| Compound | Case | Method | Remark | Integrated IR absorption intensity per cell, polarised along the surface normal [km/mol] |
|---|---|---|---|---|
| α-cristobalite SiO2(101) surface with 4.9 single silanol groups per nm² | band of the bend of OH bonded to Si (mixed with the Si-O stretch of OH bonded to Si; motion of the slab's own bonds; 3 modes per cell) at the reacting site before the step O-HfBr3* + H2O → O-HfBr2(OH)* + HBr (earlier: HfBr4 binds at O-H and loses Br as HBr), cell area 1.6 nm² | PBEsol | not checked against measurements; less sure, as it couples to atoms that were held | 170 |